Rh2Ta(0 0 1) slab [Cmcm], film thickness 7.8 Å by HSE (remark: doubtful: it includes the strain energy of another functional's geometry) → surface energy 2.70 J/m²
TlCdBr3 [Pnma], (010) surface, 8.2 Å film by PET-OMAD-S (machine-learned potential) (remark: doubtful: a label or description may not fit the structure that was computed) → surface energy 0.18 J/m²
W2Sc2C3(0 0 1) slab [C2/m], film thickness 10.3 Å by MACE-MPA-0 (machine-learned potential) → surface energy 2.00 J/m²
AlScY2O6(11-20) slab [R-3], film thickness 5.5 Å by MACE-MPA-0 (machine-learned potential) → surface energy 0.92 J/m²